Calculated properties

Crystal & Symmetry & System & Functional & net unpaired spin inside the atomic Voronoi polyhedron [electrons] \\
\hline
monoclinic HfO₂ & #14 & W-for-Hf substitution complexed with an Al-for-Hf substitution, charge -1, spin 1, about C1 symmetry, nucleus: Al with 6 O at 1.85 to 2.12 Å, part of the defect, 3.35 Å from the atom with the most spin & r2SCAN on HSE06 geometries & 0.009 \\